Calculated properties

Within DFT-PBEsol, the (10-10) surface of SrIn5 (P6/mmm) (13.4 Å film) is found to have a surface energy of 0.7 J/m2.

In experiments on undoped TiS2 (1T, P-3m1), the band gap is 0.17 eV. Within B1WC, the point defect Hf_{Ti} in 1T-TiS2 (No. 164) (1 of 9 replaced) is found to have a computed widest gap near the Fermi level of 0.764 eV and a computed gap between filled and empty levels of 0.764 eV.

Within TASK, the (100) surface of KAuO2 (No. 63) (10.8 Å thick) is found to have a computed band gap of 1.5 eV.

The (100) surface of BaPd2Sn2 (P4/nmm) (9.5 Å film) was studied in DFT-PBEsol, where its surface energy equals 0.8 J/m2.

The point defect Zn_{Mg} in Ca3Mg2Ag (No. 123) (1 of 8 replaced) was studied in DFT (r2SCAN), where its substitution energy equals -0.1 eV.

The (110) surface of TiRuRhIn (No. 216) (4.4 Å thick) was studied in N12, where its density of states within about 0.2 eV of the Fermi level equals 0.724 states/eV per atom.

Within PET-MAD-S 1.6 (machine-learned potential), RuRhPt2Al4 (No. 99) is found to have a formation energy of -1.0 eV/atom.

The (11-20) surface of NaCd4P3 (No. 166) (4.3 Å thick) was studied in r²SCAN+D3(BJ)+SOC (remark: doubtful: it includes the strain energy of another functional's geometry), where its surface energy equals 0.7 J/m2.

The (101) surface of Ti2Ag (No. 139) (14.1 Å thick) was studied in EAM (force field), where its surface energy equals 1.4 J/m2.

The neutral point defect Va_{C} (site 3 of 3) in TaNbCN (No. 156) (48-atom supercell, referenced to the pure elements) was studied in MACE-MPA-0 (machine-learned potential), where its formation energy equals 0.1 eV.

Within DFT-PBEsol, Cd substituting for In in Rh7In (Fm-3m) (1 in 4) is found to have a density of states within about 0.4 eV of the Fermi level of 1.094 states/eV per atom.

Within DFT-PBEsol, the point defect O_{N} in a sheet of HfNAt (1 of 8 replaced) (remark: doubtful) is found to have a substitution energy of -1.6 eV.